{"compound": "Cr5B2P", "space_group": "I4/mcm", "system": "neutral P vacancy, P-rich", "method": "DFT-r2SCAN", "formation energy [eV]": 4.25}